Calculated properties

ReMnRh6 (#123) by DFT-r2SCAN → D_calc 12.87 g/cm³, decomposition energy ΔEd (compound minus competing phases) 2 meV atom⁻¹, energy of cohesion 5.62 eV per atom, density of states at the Fermi level 0.74 per eV per atom
HfFeAl (#38) by DFT-r2SCAN → D_calc 9.24 g/cm³, decomposition energy ΔEd (compound minus competing phases) 9 meV atom⁻¹, energy of cohesion 5.26 eV per atom, density of states at the Fermi level 0.56 per eV per atom
Mg2Ir6B (#225) by DFT-r2SCAN → D_calc 16.04 g/cm³, decomposition energy ΔEd (compound minus competing phases) 43 meV atom⁻¹, energy of cohesion 6.13 eV per atom, density of states at the Fermi level 0.71 per eV per atom
Pd2Se (#62) by DFT-r2SCAN → D_calc 9.70 g/cm³, decomposition energy ΔEd (compound minus competing phases) 103 meV atom⁻¹, energy of cohesion 3.75 eV per atom, density of states at the Fermi level 0.56 per eV per atom
zinc blende MgSe (#216) by r2SCAN+rVV10 → D_calc 3.29 g/cm³, energy of cohesion 3.71 eV per atom; vs experiment: MgSe (phase not stated): cohesive energy = 662 kJ/mol (heats of formation); MgSe (rock salt, Fm-3m): density = 4.2 g/cm³
MgInAlTe4 (#82) by DFT-r2SCAN → D_calc 4.67 g/cm³, decomposition energy ΔEd (compound minus competing phases) -1 meV atom⁻¹, energy of cohesion 3.08 eV per atom
MgAu7Al2 (#139) by DFT-r2SCAN → D_calc 13.50 g/cm³, decomposition energy ΔEd (compound minus competing phases) 6 meV atom⁻¹, energy of cohesion 3.62 eV per atom, density of states at the Fermi level 0.28 per eV per atom
HfCo (#221) by DFT-r2SCAN → D_calc 12.46 g/cm³, decomposition energy ΔEd (compound minus competing phases) 68 meV atom⁻¹, energy of cohesion 5.89 eV per atom, density of states at the Fermi level 0.49 per eV per atom
K6Si2OS6 (#14) by DFT-r2SCAN → D_calc 2.09 g/cm³, decomposition energy ΔEd (compound minus competing phases) -4 meV atom⁻¹, energy of cohesion 3.88 eV per atom
Nb2VC2 (#166) by DFT-r2SCAN → D_calc 7.21 g/cm³, decomposition energy ΔEd (compound minus competing phases) 89 meV atom⁻¹, energy of cohesion 7.11 eV per atom, density of states at the Fermi level 0.38 per eV per atom
BaAuO2 (C2/m) by DFT-r2SCAN → D_calc 8.42 g/cm³, decomposition energy ΔEd (compound minus competing phases) 54 meV atom⁻¹, energy of cohesion 4.42 eV per atom
MgSeO3 (#62) by r2SCAN+rVV10 → D_calc 4.48 g/cm³, decomposition energy ΔEd (compound minus competing phases) 17 meV atom⁻¹, energy of cohesion 4.43 eV per atom
BaN2 (#15) by DFT-r2SCAN → D_calc 4.93 g/cm³, decomposition energy ΔEd (compound minus competing phases) -239 meV atom⁻¹, energy of cohesion 4.55 eV per atom, density of states at the Fermi level 0.21 per eV per atom
LaAl (#63) by DFT-r2SCAN → D_calc 5.18 g/cm³, decomposition energy ΔEd (compound minus competing phases) -19 meV atom⁻¹, density of states at the Fermi level 0.35 per eV per atom; vs experiment: density = 5.145 g/cm³ (X-ray density)
ordered In0.75Al0.25P (#121) by r2SCAN+rVV10 → D_calc 4.27 g/cm³, decomposition energy ΔEd (compound minus competing phases) 2 meV atom⁻¹, energy of cohesion 3.68 eV per atom
Ho4BS3 (#65) by DFT-r2SCAN → D_calc 7.81 g/cm³, decomposition energy ΔEd (compound minus competing phases) 10 meV atom⁻¹, density of states at the Fermi level 0.24 per eV per atom
KAuTl4 (#51) by DFT-r2SCAN → D_calc 9.69 g/cm³, decomposition energy ΔEd (compound minus competing phases) -2 meV atom⁻¹, energy of cohesion 2.24 eV per atom, density of states at the Fermi level 0.38 per eV per atom
NaScCl4 (#60) by r2SCAN+rVV10 → D_calc 2.36 g/cm³, decomposition energy ΔEd (compound minus competing phases) 1 meV atom⁻¹, energy of cohesion 4.14 eV per atom
Mn2Rh (#63) by DFT-r2SCAN → D_calc 8.45 g/cm³, decomposition energy ΔEd (compound minus competing phases) -29 meV atom⁻¹, energy of cohesion 4.36 eV per atom, density of states at the Fermi level 0.45 per eV per atom
Dy3AsS2 (Immm) by DFT-r2SCAN → D_calc 7.86 g/cm³, decomposition energy ΔEd (compound minus competing phases) 0 meV atom⁻¹, density of states at the Fermi level 0.36 per eV per atom
Mg2Cd3TeS4 (I-4m2) by DFT-r2SCAN → D_calc 4.10 g/cm³, decomposition energy ΔEd (compound minus competing phases) 42 meV atom⁻¹, energy of cohesion 3.14 eV per atom
(ClOF2)(PF6) (#33) by r2SCAN+rVV10 → D_calc 2.83 g/cm³, decomposition energy ΔEd (compound minus competing phases) -29 meV atom⁻¹, energy of cohesion 3.20 eV per atom
LiScSe2 (#166) by DFT-r2SCAN → D_calc 4.22 g/cm³, decomposition energy ΔEd (compound minus competing phases) -63 meV atom⁻¹, energy of cohesion 4.50 eV per atom
Mn5Co3 (#229) by DFT-r2SCAN → D_calc 7.69 g/cm³, decomposition energy ΔEd (compound minus competing phases) 71 meV atom⁻¹, energy of cohesion 3.94 eV per atom, density of states at the Fermi level 0.16 per eV per atom